DFT results

Si4Ge3C [P3m1] by PET-MAD-S 1.6 (machine-learned potential) -> volume 18.4 Å³/atom
MoW [Cmmm], (100) surface, 11.0 Å film by GGA-PBE (remark: doubtful: it includes the strain energy of another functional's geometry) -> surface energy 3.63 J/m2
PtIrSi2 [P21/m], (010) surface, 5.3 Å film by GGA-PBEsol -> work function 4.90 eV
θ-tantalum nitride [P-6m2], (11-20) surface, 7.3 Å film by WC -> work function 4.45 eV [measured: TaN (phase not stated): work function 4.3 eV (film, approximate, gate metal)]
CdMgSe2 [P63mc], (10-10) surface, 3.7 Å film by HSE06@PBE -> computed band gap 3.06 eV
Nb2TiMoS8 [Pm] by GGA-PBE (remark: doubtful: the cell and its end members may not have kept one structure) -> energy of mixing from NbTiS4 and NbMoS4 in the Pmn21 structure 9.603 meV/atom
Al3PAs2 [Imm2], (010) surface, 6.0 Å film by PW91 -> ionization potential 5.61 eV
CoMnBe2 [Fm-3m], (110) surface, 5.6 Å film by GGA-PBEsol -> computed band gap 0.00 eV